According to r2SCAN+rVV10, a surface Hf atom (bonded to 6 O, and to S of the adsorbate; 1.3 Å below the adsorbate-free surface's top heavy atom) beside reacted EtSH (split into C2H5S (on Hf) and H (on O)) on bare monoclinic HfO2(-111) (coverage 0.76 per nm²) (remark: other products may be lower) has a distance from Hf to its nearest bonded O neighbour of 2.06 Å, a largest bonded Hf–O distance of 2.26 Å and a d(Hf–S_ads) of 2.56 Å.